| Crystal | Symmetry | Functional | R(450 nm) [%] | R(550 nm) [%] | R(633 nm) [%] | R(650 nm) [%] |
|---|---|---|---|---|---|---|
| ZrRuB4 | Cmmm | r2SCAN | 49 | 50 | 52 | 53 |